Simulation summary

| crystal | symmetry | functional | shear modulus G [GPa] | tensile modulus [GPa] |
|---|---|---|---|---|
| CdGeRb2Te4 | Fddd | r2SCAN+rVV10 | 6 | 17 |
| HoNbO3 | P2_1 | r2SCAN+U | 71 | 188 |
| AlB6Sc2 | P6/mmm | DFT-r2SCAN | 180 | 415 |
| Ti3Mo | Immm | DFT-r2SCAN | 53 | 141 |
| BaMn2OTe2 | Pmmn | r2SCAN+rVV10 | 19 | 50 |
| NiAs-type FeN | P63/mmc | DFT-r2SCAN | 109 | 227 |
| Na5Li2Te2 | P4/nmm | DFT-r2SCAN | 9 | 22 |
| B2Be2RuY | Pbam | DFT-r2SCAN | 118 | 288 |
| 2H-LiSe2Ta | P6_3/mmc | r2SCAN+rVV10 | 56 | 135 |
| Al5SiY3 | P-62m | DFT-PBEsol | 51 | 124 |
| S2Ti | R-3m | r2SCAN+D4 | 20 | 50 |
| As2CaGaO2ScZn | R3m | DFT-r2SCAN | 32 | 83 |